formula	symmetry	case	theory	electronic density of states near the Fermi level (within about 0.4 eV) [states/eV per atom]
TiCo2CuAlGa	Pmm2	Pmm2 order with 50% unlike pairs	DFT (PBEsol)	0.585